Computed values

(112̄0)-oriented ordered Hf₀.₅Ti₀.₅SiC₂ surface (P3m1), t_film = 6.5 Å by PBE → EA 3.10 eV
elemental silicon (Si), (001) slab, 8.2 Å layer with hydrogen surface passivation by PBE → ionization potential 5.16 eV
(112̄0)-oriented In₂NP surface (P3m1), t_film = 7.8 Å by HSE06 → calculated energy gap 1.21 eV
Zr3Al, (111) film, about 8 Å thick, with Tl for the outermost Al by r²SCAN → electron work function 4.14 eV
LiSbTe2 (R-3m), (11-20) surface, 8.5 Å film by PBEsol → EA 4.06 eV
ordered In₀.₆Ga₀.₄P₀.₆As₀.₄ (Cm), Cd_In center (site 2 of 3), site fraction 1/9 by MACE-MPA-0 (machine-learned potential) → substitution energy 0.41 eV
Na2PtC2 (P-3m1) by PBE → average volume per atom 18.7 Å³ per atom
(010)-oriented ordered Hf₀.₇₅Zr₀.₂₅N surface (C2/m), t_film = 6.4 Å by r²SCAN → electron work function 3.32 eV
GaIn₂As₂Sb (P3m1) by PET-OMat-S (machine-learned potential) → average volume per atom 30.0 Å³ per atom
Sn3Ge5 (P3m1), Tl substituting for Sn (site 1 of 3), 1 in 12 by r²SCAN (remark: doubtful: it includes the strain energy of another functional's geometry) → substitution energy 0.89 eV
cobalt ferrite (CoFe₂O₄) (Fd3̄m) by PBEsol (remark: doubtful) → electronic density of states near the Fermi level (within about 0.4 eV) 0.809 states/eV per atom, spin polarization near the Fermi level -91.65 %
(112̄0)-oriented BAlAsSb surface (P3m1), t_film = 5.6 Å by PET-MAD-S 1.6 (machine-learned potential) → surface energy 0.12 J m⁻²
alpha-quartz GeO2 (P3121) by HSE06@PBE → calculated lowest direct band-gap energy E_dir 4.935 eV [experiment: band gap = 6.6 eV (hexagonal, quartz type)]
CSi3 (P2/m) by optB88-vdW → electronic density of states near the Fermi level (within about 0.4 eV) 0.103 states/eV per atom
SnPbO₂ (P4mm), ultrathin sheet, 3-layer stack by LDA (remark: doubtful: the gap is so narrow that the bands may be crossed or inverted) → calculated energy gap 0.11 eV
InGaAlAs3 (Imm2), (010) surface, 4.2 Å film by PBEsol → EA 3.95 eV